Computed values

| Formula | Space group | Case | Functional | Remark | Result |
|---|---|---|---|---|---|
| gas-phase ion-pair formation e⁻ + Sc(OMe)3 → Sc(OMe)2⁺ + OCH3⁻ + e⁻ | - | - | CCSD(T)//ωB97X-D3(BJ) | not checked against measurements | thermochemical threshold energy at 0 K 9.23 eV |
| (101) surface of α-cristobalite SiO2 with a single-silanol density of 4.9 nm⁻² | - | etch step (*O)SiF(CH3)2 + H2O(g) → *OH + SiF(CH3)2(OH)(g) (H2O breaking the last Si-O back bond), 1.63 nm² cell | r2SCAN+rVV10 | - | calculated gap of the thin slab with its surface states (before the step) 6.45 eV; calculated gap of the thin slab with its surface states (at the transition state) 5.72 eV; calculated gap of the thin slab with its surface states (after the step, with any gaseous product gone) 6.72 eV |
| gas-phase OA reaction Rh(hfac)(CO) + CH4 ⟶ RhH(hfac)(CH3)(CO) | - | hfac: hexafluoroacetylacetonate | ωB97X-D3(BJ) | - | Hirshfeld charge on the Rh in the first reactant 0.31 e; C-H distance (reacting bond in the second reactant) 1.10 Å; C-H Mayer bond order (reacting bond in the second reactant) 1.00; Hirshfeld charge on the C in the second reactant -0.17 e |
| Zn2SnO4 (P4122) doped with Ge on 3.12% of the Zn sites (7.7×10²⁰ cm⁻³) | - | periodic array of neutral dopants, site beside 6 O, at the undoped r2SCAN lattice, site symmetry 2, no spin-orbit coupling | LAK on r2SCAN geometries | the same calculation in HSE06 missed its lab check; another form is close in energy, and other methods may prefer it | rise of the absorption edge (undoped host with as many electrons in rigid bands) 1.357 eV; optical effective mass (undoped host with as many electrons in rigid bands) 0.466 m_e; unscreened plasma energy (undoped host with as many electrons in rigid bands) 2.14 eV |
| Nb4N3 | I4/mmm, No. 139 | Ga diffusion by exchange with a vacancy, on Nb's site, paired with a vacancy of Nb | PBEsol on r2SCAN geometries | the same calculation in r2SCAN missed its lab check | activation energy of diffusion at a fixed vacancy concentration 3.21 eV |
| zinc-blende indium phosphide | - | defect pair of a P-on-In antisite and a P-on-In antisite, charge 0, C1 symmetry, local vibrational mode: the 15th highest of 15 found about its light atoms, in a phonon gap | r2SCAN | further local modes may be missing | share of the mode's kinetic energy (on the defect's P with the longer distance to its nearest P) 0.25; share of the mode's kinetic energy (on a P 2.29 Å from the defect's P) 0.14; share of the mode's kinetic energy (on a P 2.28 Å from the defect's P) 0.09; share of the mode's kinetic energy (on a nearby In) 0.07; angle of the motion from a ⟨110⟩ direction (for the defect's P with the longer distance to its nearest P) 19 degrees |
| bare (110)-oriented Mo | - | gain peak (mostly the umbrella of CH3 bonded to C) in the infrared difference spectrum (after less before, reacting groups only, field normal to the surface, 20 cm-1 line width) of the step Ru(dmbd)(CO)3 → Ru(dmbd)(CO)2* + CO* (dmbd = 2,3-dimethylbutadiene), 1.1 nm² cell | r2SCAN+rVV10 | such values missed their lab check in r2SCAN+rVV10; the product may have lower forms | harmonic wavenumber 1396 cm-1 |
| AlSb (aluminum antimonide) | F-43m, No. 216 | in shear on (111) along [-1-12], other stresses relaxed | r2SCAN | - | volume change (at 21% shear strain) -0.6 %; volume change (at 24.5% shear strain) -0.7 %; volume change (at 28% shear strain) -0.9 %; volume change (at 31.5% shear strain) -1.4 % |
| wurtzite aluminum nitride | - | defect pair of a Ca atom occupying an Al lattice site and a Zr atom occupying an Al lattice site, charge +1, spin 1/2, about C1 symmetry, nucleus: Al with 4 N at 1.85 to 1.90 Å, 1.9 Å from the atom with the most spin, the higher in isotropic coupling's size of 2 such | PBEsol on HSE06 geometries | the isotropic part lacks core polarization | isotropic ²⁷Al hyperfine coupling a -20.0 MHz; axial ²⁷Al hyperfine coupling b (A∥ = a + 2b) 0.44 MHz |
| Co(0001) (clean surface) | - | ordered monolayer of the carboxylic acid C12H22O2 (R-COOH → RCOO* + ½ H2, R = undec-10-enyl), 4.76 molecules per nm², 1 per cell | BEEF-vdW on rev-vdW-DF2 geometries | not checked against measurements | reaction energy per molecule (from the uncoated surface and the gas, negative if favourable) -1.44 eV; work function of the uncoated surface 5.14 eV |
| Ti(0001) (clean surface) | - | ordered monolayer of the carboxylic acid C11H5F17O2 (R-COOH → RCOO* + ½ H2, R = 1H,1H,2H,2H-perfluorodecyl), 3.37 molecules per nm², 1 per cell | optB88-vdW on rev-vdW-DF2 geometries | this kind of calculation missed its lab check; r2SCAN+rVV10's magnetism here may be an artefact; such changes were mostly too negative; noisy by about 0.05 eV; a carboxylate has bent over, and binds through its carbon too; without spin, though the layer may be magnetic | change in work function on coating 0.37 eV |
| the reaction N2H4* → 2 NH2* on Ir(211) precovered with 1.8 CH2CHCH2 per nm² | - | 1.09 nm² cell | rev-vdW-DF2 | this method missed its lab check on clean surfaces' barriers | activation barrier from the adsorbed reactant 0.23 eV; reverse activation barrier from the separately adsorbed products 2.72 eV; energy of the transition state less that on the clean surface, both relative to the gas 0.54 eV |
| corundum (aluminum oxide) | - | defect pair of a Zn atom occupying an Al lattice site and Cu in an interstitial position, charge +1, spin 1/2, about C1 symmetry | HSE06 | - | net spin on all the Al atoms 0.00 electrons; net spin on all the Cu atoms 0.70 electrons; net spin on all the O atoms 0.30 electrons; net spin on all the Zn atoms 0.00 electrons |
| calcium-doped Hf0.25Zr0.75O2 in the polar Pca2_1 phase, Ca on 6.25% of cation sites with compensating V_O on 3.12% of O sites | - | stress-free, one quasi-random Zr23Hf7Ca2O62 cell | r2SCAN+rVV10 | not checked against measurements | mean optical permittivity 4.84 |
| *CH2C(CH2)NH → *CH2C(CH2)N + *H on the Hf/N-terminated HfN(100) facet | - | - | r2SCAN+rVV10//rev-vdW-DF2 | the same calculation in rev-vdW-DF2 missed its lab check | activation barrier from the adsorbed reactant 1.49 eV |
| AuAl2 (purple plague) | Fm-3m, No. 225 | freestanding 1.7 nm thick membrane with (110) surface orientation, made, 8 atomic layers, 300 K, current along [1-10] | r2SCAN | not checked against measurements | ballistic conductance per width 15.1 G₀/nm; ballistic conductance per cross-sectional area 0.691 ×10¹⁵ S/m²; ratio to the bulk's ballistic conductance per area 0.969; ratio to the bulk's conductivity (at the same constant relaxation time) 0.808 |